Calculated properties

Crystal; Case; Theory; Remark; Result
amorphous Ga-Zn oxide (Ga:Zn = 1:2); "O atom (bonded to 2 Ga and 1 Zn; to 2 Ga and 2 Zn without the defect; 1.22 Å from the defect) at an O vacancy with one H 2.1 Å away (charge +1; as H on metal; the missing O was bonded to 3 Ga; the metals nearest to the vacant site are Ga at 1.9 Å, Ga at 2.2 Å, Ga at 2.4 Å, Zn at 2.6 Å and Zn at 2.7 Å)"; r²SCAN; "not checked against measurements; a learned potential made the glass; without the cell's charged background, about 0.2 eV higher per unit of positive charge; with the core hole its sign may differ"; "initial-state O 1s binding energy relative to the average for oxygen in the defect-free film 0.58 eV; change in the atom's initial-state O 1s binding energy on introducing the defect 0.39 eV"
amorphous In-Ga oxide (In:Ga = 2:1); "O atom (bonded to 3 Ga; 2.74 Å from the defect) at an O vacancy holding one H (charge -1; as H on metal; the missing O was bonded to 2 In and 2 Ga; nearest metals In at 1.9 Å, Ga at 1.9 Å, Ga at 2.1 Å, In at 2.6 Å and Ga at 3.5 Å)"; r²SCAN; "not checked against measurements; a learned potential made the glass; metals trap two of the electrons, and in HSE06 such forms are almost never as stable as charge +1; without the cell's charged background, about 0.2 eV higher per unit of positive charge; with the core hole its sign may differ"; "initial-state O 1s binding energy relative to the average for oxygen in the defect-free film 0.27 eV; change in the atom's initial-state O 1s binding energy on introducing the defect -0.15 eV"
amorphous In-Ga-O with In:Ga = 1:2; "O atom (bonded to 3 In and 1 Ga; 2.93 Å from the defect) at an O vacancy (charge +2; the missing O was bonded to 2 In and 1 Ga; nearest metals Ga at 2.0 Å, In at 2.1 Å, In at 2.5 Å, In at 3.0 Å and In at 3.2 Å)"; r²SCAN; "not checked against measurements; a learned potential made the glass; without the cell's charged background, about 0.2 eV higher per unit of positive charge; with the core hole its sign may differ"; "initial-state O 1s binding energy relative to the average for oxygen in the defect-free film 0.17 eV; change in the atom's initial-state O 1s binding energy on introducing the defect -0.01 eV"
amorphous In-Zn-O with In:Zn = 1:2; "O atom (bonded to 2 In and 2 Zn; 2.73 Å from the defect) at an O vacancy with one H 2.5 Å away (charge -1; as H on metal; the missing O was bonded to 1 In and 3 Zn; the metals nearest to the vacant site are In at 1.6 Å, Zn at 1.8 Å, Zn at 1.8 Å, Zn at 2.1 Å and In at 3.4 Å)"; r²SCAN; "not checked against measurements; a learned potential made the glass; it may ionize in a larger cell; metals trap two of the electrons, and in HSE06 such forms are almost never as stable as charge +1; without the cell's charged background, about 0.2 eV higher per unit of positive charge; with the core hole its sign may differ"; "initial-state O 1s binding energy relative to the average for oxygen in the defect-free film -0.07 eV; change in the atom's initial-state O 1s binding energy on introducing the defect -0.12 eV"
non-crystalline In–Ga–Zn oxide with [In]:[Ga]:[Zn] = 1:1:4; "O atom (bonded to 4 Zn; 2.80 Å from the defect) at an O vacancy holding one H (charge +1; as H on metal; the missing O was bonded to 1 In, 1 Ga and 2 Zn; nearest metals Ga at 1.8 Å, Zn at 2.0 Å, In at 2.5 Å, Zn at 2.6 Å and Ga at 3.2 Å)"; r²SCAN; "not checked against measurements; a learned potential made the glass; without the cell's charged background, about 0.2 eV higher per unit of positive charge; with the core hole its sign may differ"; "initial-state O 1s binding energy relative to the average for oxygen in the defect-free film 0.24 eV; change in the atom's initial-state O 1s binding energy on introducing the defect 0.30 eV"
non-crystalline In–Ga–Zn oxide with [In]:[Ga]:[Zn] = 10:1:1; "O atom (bonded to 4 In; 2.58 Å from the defect) at interstitial H (charge +1; as a hydroxyl; nearest metals In at 2.5 Å, In at 2.6 Å, In at 2.6 Å, In at 2.8 Å and In at 3.1 Å)"; r²SCAN; "not checked against measurements; a learned potential made the glass; includes a lasting rearrangement of the glass; without the cell's charged background, about 0.2 eV higher per unit of positive charge; with the core hole its sign may differ"; "initial-state O 1s binding energy relative to the average for oxygen in the defect-free film 0.57 eV; change in the atom's initial-state O 1s binding energy on introducing the defect -0.05 eV"
amorphous In-Ga-Zn oxide (In:Ga:Zn = 1:1:2); O atom (neighbours Ga at 1.90 Å (which has 4 O), Zn at 1.94 Å (4 O), Ga at 2.06 Å (5 O), In at 2.41 Å (5 O)), defect-free, quenched sample 8; r²SCAN; "not checked against measurements; a learned potential made the glass"; initial-state O 1s binding energy relative to the average for oxygen in the defect-free film 0.14 eV
amorphous Ga-Zn oxide (Ga:Zn = 1:5); "O atom (bonded to 4 Zn; 3.75 Å from the defect) at an O vacancy (charge 0; the missing O was bonded to 1 Ga and 2 Zn; nearest metals Zn at 1.6 Å, Zn at 1.6 Å, Ga at 2.4 Å, Zn at 2.7 Å and Zn at 2.8 Å)"; r²SCAN; "not checked against measurements; a learned potential made the glass; with the core hole its sign may differ"; "initial-state O 1s binding energy relative to the average for oxygen in the defect-free film -0.32 eV; change in the atom's initial-state O 1s binding energy on introducing the defect -0.03 eV"
amorphous In-Ga-Zn oxide (In:Ga:Zn = 3:2:1); "O atom (bonded to 1 In and 2 Zn; 3.81 Å from the defect) at interstitial H (charge -1; as a hydroxyl; nearest metals Ga at 2.4 Å, Ga at 2.5 Å, Zn at 2.5 Å, In at 2.7 Å and In at 2.7 Å)"; r²SCAN; "not checked against measurements; a learned potential made the glass; it may ionize in a larger cell; metals trap two of the electrons, and in HSE06 such forms are almost never as stable as charge +1; without the cell's charged background, about 0.2 eV higher per unit of positive charge; with the core hole its sign may differ"; "initial-state O 1s binding energy relative to the average for oxygen in the defect-free film -0.14 eV; change in the atom's initial-state O 1s binding energy on introducing the defect 0.48 eV"
amorphous Ga-Zn-O with Ga:Zn = 2:1; "O atom (neighbours Ga at 1.80 Å (which has 4 O), Ga at 1.91 Å (5 O), Ga at 1.96 Å (4 O); 2.47 Å from the defect) at an O vacancy holding two H (charge 0; as two H on metals; the missing O was bonded to 2 Ga and 1 Zn; nearest metals Ga at 1.7 Å, Zn at 1.8 Å, Ga at 2.1 Å, Ga at 3.0 Å and Ga at 3.3 Å)"; r²SCAN; "not checked against measurements; a learned potential made the glass; with the core hole its sign may differ"; "initial-state O 1s binding energy relative to the average for oxygen in the defect-free film -0.21 eV; change in the atom's initial-state O 1s binding energy on introducing the defect -0.64 eV"
amorphous In-Ga-Zn oxide (In:Ga:Zn = 1:4:1); "O atom (bonded to 3 Ga; 3.59 Å from the defect) at interstitial H (charge +1; as a hydroxyl; nearest metals Ga at 2.4 Å, Zn at 2.5 Å, Ga at 3.1 Å, Ga at 3.2 Å and Ga at 3.3 Å)"; r²SCAN; "not checked against measurements; a learned potential made the glass; includes a lasting rearrangement of the glass; without the cell's charged background, about 0.2 eV higher per unit of positive charge; with the core hole its sign may differ"; "initial-state O 1s binding energy relative to the average for oxygen in the defect-free film 0.81 eV; change in the atom's initial-state O 1s binding energy on introducing the defect 0.47 eV"
non-crystalline In–Ga–Zn oxide with [In]:[Ga]:[Zn] = 1:3:2; "O atom (bonded to 1 In, 1 Ga and 1 Zn; 2.85 Å from the defect) at interstitial H (charge -1; as H on metal; nearest metals In at 1.8 Å, In at 2.3 Å, Ga at 2.4 Å, Ga at 2.7 Å and Ga at 3.1 Å)"; r²SCAN; "not checked against measurements; a learned potential made the glass; usually not the lowest form at this charge; includes a lasting rearrangement of the glass; without the cell's charged background, about 0.2 eV higher per unit of positive charge; with the core hole its sign may differ"; "initial-state O 1s binding energy relative to the average for oxygen in the defect-free film -0.24 eV; change in the atom's initial-state O 1s binding energy on introducing the defect 0.33 eV"
non-crystalline In–Ga–Zn oxide with [In]:[Ga]:[Zn] = 1:3:6; "O atom (bonded to 1 Ga and 2 Zn; to 1 Ga and 3 Zn without the defect; 2.75 Å from the defect) at an O vacancy with one H 3.7 Å away (charge -1; as H on metal; the missing O was bonded to 1 Ga and 3 Zn; the metals nearest to the vacant site are Ga at 1.3 Å, Ga at 1.7 Å, Zn at 2.3 Å, Zn at 3.3 Å and Zn at 3.4 Å)"; r²SCAN; "not checked against measurements; a learned potential made the glass; metals trap two of the electrons, and in HSE06 such forms are almost never as stable as charge +1; without the cell's charged background, about 0.2 eV higher per unit of positive charge; with the core hole its sign may differ"; "initial-state O 1s binding energy relative to the average for oxygen in the defect-free film 0.18 eV; change in the atom's initial-state O 1s binding energy on introducing the defect -0.16 eV"
amorphous In-Zn-O with In:Zn = 1:5; "O atom (bonded to 4 Zn; 3.56 Å from the defect) at an O vacancy with one H 2.6 Å away (charge +1; as H on metal; the missing O was bonded to 1 In and 3 Zn; the metals nearest to the vacant site are Zn at 2.4 Å, Zn at 2.6 Å, Zn at 2.7 Å, In at 2.9 Å and Zn at 3.1 Å)"; r²SCAN; "not checked against measurements; a learned potential made the glass; includes a lasting rearrangement of the glass; without the cell's charged background, about 0.2 eV higher per unit of positive charge; with the core hole its sign may differ"; "initial-state O 1s binding energy relative to the average for oxygen in the defect-free film 0.01 eV; change in the atom's initial-state O 1s binding energy on introducing the defect 0.14 eV"
amorphous In-Zn-O with In:Zn = 1:1; "O atom (bonded to 2 In and 3 Zn; to 2 In and 2 Zn without the defect; 3.62 Å from the defect) at an O vacancy with one H 4.1 Å away (charge -1; as H on metal; the missing O was bonded to 2 In and 2 Zn; the metals nearest to the vacant site are Zn at 1.6 Å, In at 1.8 Å, In at 2.5 Å, In at 3.1 Å and Zn at 3.3 Å)"; r²SCAN; "not checked against measurements; a learned potential made the glass; metals trap two of the electrons, and in HSE06 such forms are almost never as stable as charge +1; without the cell's charged background, about 0.2 eV higher per unit of positive charge; with the core hole its sign may differ"; "initial-state O 1s binding energy relative to the average for oxygen in the defect-free film -0.34 eV; change in the atom's initial-state O 1s binding energy on introducing the defect -0.14 eV"
amorphous Ga2O3; "O atom (bonded to 3 Ga; 2.92 Å from the defect) at an O vacancy with one H 2.1 Å away (charge -1; as H on metal; the missing O was bonded to 3 Ga; the metals nearest to the vacant site are Ga at 1.4 Å, Ga at 1.6 Å, Ga at 2.2 Å, Ga at 3.2 Å and Ga at 3.6 Å)"; r²SCAN; "not checked against measurements; a learned potential made the glass; metals trap two of the electrons; without the cell's charged background, about 0.2 eV higher per unit of positive charge; with the core hole its sign may differ"; "initial-state O 1s binding energy relative to the average for oxygen in the defect-free film -0.17 eV; change in the atom's initial-state O 1s binding energy on introducing the defect 0.07 eV"
amorphous InGaZnO4; "O atom (bonded to 1 In and 3 Zn; 3.87 Å from the defect) at an O vacancy (charge +2; the missing O was bonded to 3 In; nearest metals In at 2.1 Å, In at 2.2 Å, In at 2.4 Å, Ga at 3.2 Å and In at 3.3 Å)"; r²SCAN; "not checked against measurements; a learned potential made the glass; without the cell's charged background, about 0.2 eV higher per unit of positive charge; with the core hole its sign may differ"; "initial-state O 1s binding energy relative to the average for oxygen in the defect-free film 0.45 eV; change in the atom's initial-state O 1s binding energy on introducing the defect 0.12 eV"
amorphous Ga-Zn oxide (Ga:Zn = 5:1); "O atom (neighbours Ga at 1.82 Å (which has 4 O), Ga at 1.84 Å (5 O), Ga at 2.31 Å (5 O); 3.41 Å from the defect) at an O vacancy holding one H (charge +1; as H on metal; the missing O was bonded to 3 Ga; nearest metals Ga at 1.6 Å, Ga at 1.9 Å, Ga at 2.3 Å, Ga at 3.2 Å and Ga at 3.6 Å)"; r²SCAN; "not checked against measurements; a learned potential made the glass; includes a lasting rearrangement of the glass; without the cell's charged background, about 0.2 eV higher per unit of positive charge; with the core hole its sign may differ"; "initial-state O 1s binding energy relative to the average for oxygen in the defect-free film -0.59 eV; change in the atom's initial-state O 1s binding energy on introducing the defect 0.91 eV"
non-crystalline In–Ga–Zn oxide with [In]:[Ga]:[Zn] = 2:1:3; "O atom (bonded to 1 In and 2 Zn; 3.71 Å from the defect) at interstitial H (charge -1; as H on metal; nearest metals Ga at 1.6 Å, In at 2.1 Å, In at 2.9 Å, Zn at 3.4 Å and Ga at 3.7 Å)"; r²SCAN; "not checked against measurements; a learned potential made the glass; usually not the lowest form at this charge; includes a lasting rearrangement of the glass; without the cell's charged background, about 0.2 eV higher per unit of positive charge; with the core hole its sign may differ"; "initial-state O 1s binding energy relative to the average for oxygen in the defect-free film -0.35 eV; change in the atom's initial-state O 1s binding energy on introducing the defect -0.02 eV"
non-crystalline In–Ga–Zn oxide with [In]:[Ga]:[Zn] = 3:1:1; "O atom (bonded to 1 In and 2 Ga; 3.79 Å from the defect) at interstitial H (charge -1; as H on metal; nearest metals Zn at 1.6 Å, Ga at 1.8 Å, In at 3.1 Å, In at 3.3 Å and In at 3.3 Å)"; r²SCAN; "not checked against measurements; a learned potential made the glass; usually not the lowest form at this charge; without the cell's charged background, about 0.2 eV higher per unit of positive charge; with the core hole its sign may differ"; "initial-state O 1s binding energy relative to the average for oxygen in the defect-free film -0.02 eV; change in the atom's initial-state O 1s binding energy on introducing the defect -0.04 eV"
amorphous In-Zn oxide (In:Zn = 1:3); "O atom (bonded to 1 In and 3 Zn; 3.14 Å from the defect) at an O vacancy with one H 2.4 Å away (charge -1; as H on metal; the missing O was bonded to 1 In and 3 Zn; the metals nearest to the vacant site are In at 1.7 Å, Zn at 1.8 Å, Zn at 2.0 Å, Zn at 2.3 Å and In at 3.3 Å)"; r²SCAN; "not checked against measurements; a learned potential made the glass; it may ionize in a larger cell; metals trap two of the electrons, and in HSE06 such forms are almost never as stable as charge +1; without the cell's charged background, about 0.2 eV higher per unit of positive charge; with the core hole its sign may differ"; "initial-state O 1s binding energy relative to the average for oxygen in the defect-free film 0.35 eV; change in the atom's initial-state O 1s binding energy on introducing the defect -0.08 eV"
amorphous In-Ga-Zn oxide (In:Ga:Zn = 2:3:1); "O atom (bonded to 1 In and 2 Ga; 2.36 Å from the defect) at an O vacancy with one H 2.6 Å away (charge -1; as H on metal; the missing O was bonded to 3 In; the metals nearest to the vacant site are In at 1.5 Å, In at 2.0 Å, In at 2.3 Å, Ga at 3.1 Å and Zn at 3.2 Å)"; r²SCAN; "not checked against measurements; a learned potential made the glass; metals trap two of the electrons, and in HSE06 such forms are almost never as stable as charge +1; without the cell's charged background, about 0.2 eV higher per unit of positive charge; with the core hole its sign may differ"; "initial-state O 1s binding energy relative to the average for oxygen in the defect-free film -0.48 eV; change in the atom's initial-state O 1s binding energy on introducing the defect -0.04 eV"
non-crystalline In–Ga–Zn oxide with [In]:[Ga]:[Zn] = 3:1:2; "O atom (bonded to 1 In, 1 Ga and 1 Zn; to 1 In, 1 Ga and 2 Zn without the defect; 2.65 Å from the defect) at two interstitial H from a split H2 (charge 0; as one H on metal and a hydroxyl; the metals nearest to either H are Zn at 1.6 Å, Zn at 1.9 Å, Ga at 2.3 Å, Zn at 2.5 Å and In at 2.7 Å)"; r²SCAN; "not checked against measurements; a learned potential made the glass; includes a lasting rearrangement of the glass; with the core hole its sign may differ"; "initial-state O 1s binding energy relative to the average for oxygen in the defect-free film 0.17 eV; change in the atom's initial-state O 1s binding energy on introducing the defect -0.42 eV"
non-crystalline In–Ga–Zn oxide with [In]:[Ga]:[Zn] = 4:1:1; "O atom (bonded to 3 In and 1 Zn; 3.84 Å from the defect) at interstitial H (charge -1; as a hydroxyl; nearest metals In at 2.6 Å, In at 2.7 Å, In at 2.7 Å, In at 2.7 Å and In at 2.7 Å)"; r²SCAN; "not checked against measurements; a learned potential made the glass; the structure isn't a minimum in HSE06; it may ionize in a larger cell; metals trap two of the electrons, and in HSE06 such forms are almost never as stable as charge +1; without the cell's charged background, about 0.2 eV higher per unit of positive charge; with the core hole its sign may differ"; "initial-state O 1s binding energy relative to the average for oxygen in the defect-free film -0.21 eV; change in the atom's initial-state O 1s binding energy on introducing the defect -0.24 eV"
amorphous In-Ga-O with In:Ga = 3:1; "O atom (bonded to 2 In and 1 Ga; 3.62 Å from the defect) at an O vacancy holding two H (charge +2; as one H on metal and a hydroxyl; the missing O was bonded to 3 In and 1 Ga; nearest metals Ga at 2.0 Å, In at 2.1 Å, In at 2.2 Å, In at 2.4 Å and In at 3.6 Å)"; r²SCAN; "not checked against measurements; a learned potential made the glass; without the cell's charged background, about 0.2 eV higher per unit of positive charge; with the core hole its sign may differ"; "initial-state O 1s binding energy relative to the average for oxygen in the defect-free film -0.10 eV; change in the atom's initial-state O 1s binding energy on introducing the defect 0.01 eV"
amorphous Ga-Zn oxide (Ga:Zn = 1:1); "O atom (bonded to 2 Ga and 2 Zn; to 2 Ga and 1 Zn without the defect; 2.93 Å from the defect) at interstitial H (charge -1; as a hydroxyl; nearest metals Zn at 2.4 Å, Ga at 2.5 Å, Ga at 2.6 Å, Zn at 2.7 Å and Ga at 3.0 Å)"; r²SCAN; "not checked against measurements; a learned potential made the glass; metals trap two of the electrons; includes a lasting rearrangement of the glass; without the cell's charged background, about 0.2 eV higher per unit of positive charge; with the core hole its sign may differ"; "initial-state O 1s binding energy relative to the average for oxygen in the defect-free film 0.35 eV; change in the atom's initial-state O 1s binding energy on introducing the defect 0.12 eV"
non-crystalline In–Ga–Zn oxide with [In]:[Ga]:[Zn] = 5:1:6; "O atom (bonded to 1 In, 1 Ga and 1 Zn; 1.92 Å from the defect) at interstitial H (charge +1; as a hydroxyl; nearest metals Zn at 2.4 Å, Ga at 2.5 Å, In at 2.7 Å, In at 2.7 Å and In at 3.0 Å)"; r²SCAN; "not checked against measurements; a learned potential made the glass; includes a lasting rearrangement of the glass; without the cell's charged background, about 0.2 eV higher per unit of positive charge; with the core hole its sign may differ"; "initial-state O 1s binding energy relative to the average for oxygen in the defect-free film 0.07 eV; change in the atom's initial-state O 1s binding energy on introducing the defect 0.36 eV"
amorphous In-Zn-O with In:Zn = 5:1; "O atom (of a hydroxyl; neighbours Zn at 1.98 Å (which has 4 O), Zn at 2.12 Å (5 O), In at 2.21 Å (6 O); H at 1.026 Å; 1.03 Å from the defect) at interstitial H (charge +1; as a hydroxyl; nearest metals Zn at 2.5 Å, Zn at 2.5 Å, In at 2.7 Å, In at 2.7 Å and In at 2.8 Å)"; r²SCAN; "not checked against measurements; a learned potential made the glass; without the cell's charged background, about 0.2 eV higher per unit of positive charge; with the core hole its sign may differ"; "initial-state O 1s binding energy relative to the average for oxygen in the defect-free film 0.59 eV; change in the atom's initial-state O 1s binding energy on introducing the defect 0.83 eV"
a-HfO2 on a-InGa3Zn2O8; model's only O atom bonded to three Hf and one Ga in the amorphous HfO2 in a stack; PBEsol on HSE06 geometries; "atoms' shifts narrowly missed their lab check; one small model of the interface"; initial-state O 1s core-level shift relative to the mean line inside amorphous HfO2 0.72 eV
amorphous In-Ga-O with In:Ga = 1:5; "O atom (bonded to 1 In and 2 Ga; 2.60 Å from the defect) at interstitial H (charge -1; as H on metal; nearest metals Ga at 1.5 Å, In at 2.3 Å, Ga at 2.3 Å, Ga at 3.5 Å and Ga at 3.5 Å)"; r²SCAN; "not checked against measurements; a learned potential made the glass; usually not the lowest form at this charge; includes a lasting rearrangement of the glass; without the cell's charged background, about 0.2 eV higher per unit of positive charge; with the core hole its sign may differ"; "initial-state O 1s binding energy relative to the average for oxygen in the defect-free film -0.53 eV; change in the atom's initial-state O 1s binding energy on introducing the defect -0.21 eV"
non-crystalline In–Ga–Zn oxide with [In]:[Ga]:[Zn] = 5:1:3; "O atom (bonded to 2 In and 2 Zn; 2.75 Å from the defect) at an O vacancy holding one H (charge +1; as H on metal; the missing O was bonded to 2 In and 2 Zn; nearest metals In at 1.9 Å, Zn at 2.0 Å, Zn at 2.4 Å, In at 2.6 Å and Ga at 3.5 Å)"; r²SCAN; "not checked against measurements; a learned potential made the glass; without the cell's charged background, about 0.2 eV higher per unit of positive charge; with the core hole its sign may differ"; "initial-state O 1s binding energy relative to the average for oxygen in the defect-free film 0.10 eV; change in the atom's initial-state O 1s binding energy on introducing the defect -0.33 eV"
amorphous In-Zn-O with In:Zn = 2:1; "O atom (bonded to 2 In and 1 Zn; 3.10 Å from the defect) at interstitial H (charge -1; as a hydroxyl; nearest metals Zn at 2.4 Å, In at 2.8 Å, In at 2.9 Å, In at 3.0 Å and In at 3.1 Å)"; r²SCAN; "not checked against measurements; a learned potential made the glass; metals trap two of the electrons, and in HSE06 such forms are almost never as stable as charge +1; without the cell's charged background, about 0.2 eV higher per unit of positive charge; with the core hole its sign may differ"; "initial-state O 1s binding energy relative to the average for oxygen in the defect-free film 0.13 eV; change in the atom's initial-state O 1s binding energy on introducing the defect 0.27 eV"